Computed values

| Compound | Symmetry | Case | Theory | Remark | Result |
|---|---|---|---|---|---|
| ordered Ga0.25Al0.75P | P-43m, No. 215 | point defect Ru_{Al}, ordered phase of the alloy | DD-RSH-CAM | - | q_max (stable charge states) 1 e |
| BiSbTe3 | P2/m, No. 10 | point defect Mg_{i}, ordered phase of the alloy | DD-RSH-CAM | a further charge may be stable; a lower state may be missing; this method missed its lab check | q_max (stable charge states) 2 e; lowest value of q among the stable charge states 0.00 e |